Calculated properties

Within r2SCAN+rVV10, ZnIn$_2$Se$_2$S$_2$ (space group C2) is found to have an energy offset between the first and second valence bands of 0.10 eV.